Calculated properties

We ran DFT (PBEsol) on Na2ZnSiTe4 (I-4) and found that its volume is 31.7 Å³/atom.